Calculated properties

Task: estimate the SevenNet-0 (machine-learned potential) result for Ca₂MgPd₂ [Immm].
Answer: enthalpy of formation -0.68 eV/atom

Q: What does DFT-HSE06 give for CsNaTe [P4/nmm]?
A: The highest Γ-point phonon frequency of the simulation cell is 176.0 cm-1.

Q: What does DFT-r2SCAN give for Ta₂Si (ditantalum silicide) [I4/mcm] (-1.2% isotropic strain within the (110) plane)?
A: The perpendicular strain ε⊥ along the (110) normal is 0.863 %.

Task: estimate the DFT (LDA) result for Fe₅S₄ [I4/m] (remark: doubtful: it includes the strain energy of another functional's geometry).
Answer: enthalpy of formation -0.37 eV/atom

Task: estimate the DFT-HSE06 result for LaYTa₂O₈ [C2].
Answer: calculated band-gap energy 5.68 eV

Q: What does BEEF-vdW give for BeInAlSe₄ [I4̄]?
A: The bulk elastic modulus is 40 GPa.

Q: What does PET-OMat-S (machine-learned potential) give for Li₃NbSeTe₃ [R3m]?
A: The V/N is 27.3 Å3/atom.

Q: What does DFT-HSE06 give for RbZnP [P6₃/mmc] (remark: without LO-TO splitting)?
A: The top zone-centre optical mode is 312 cm-1.

Task: estimate the HSE06+D3 result for ScSBr [C2/m].
Answer: calculated band-gap energy 3.30 eV

Task: estimate the PET-OMat-S (machine-learned potential) result for MoNi2Al3 [P4/mmm].
Answer: frequency of the lowest Γ-point optical mode (negative values denote imaginary frequencies) 114.6 cm-1

Task: estimate the PBEsol+D3 result for CsRb₂SbF₆ [R3].
Answer: enthalpy of formation -2.81 eV/atom

Q: What does DFT-HSE06 give for ordered Sr₃As₀.₅P₁.₅ [Cm] (remark: doubtful: it relaxed to a cell whose proportions differ from the given one's by over 8%)?
A: The enthalpy of formation is -1.17 eV/atom.

Task: estimate the DFT-PBEsol result for HfSnGe₂O₈ [I4̄].
Answer: directionally averaged long-wavelength refractive index 2.219 and signed birefringence (nε − nω) -0.051

Q: What does SCAN+rVV10 give for Mg₂Cu₆C [Fm3̄m]?
A: The enthalpy of formation is 0.15 eV/atom.

Q: What does r2SCAN+SOC give for Pb₇S₅Se₂ [R3̄m]?
A: The enthalpy of formation is -0.57 eV/atom.

Task: estimate the HISS result for VPbO₂ [R3̄m].
Answer: V/N 14.3 Å3/atom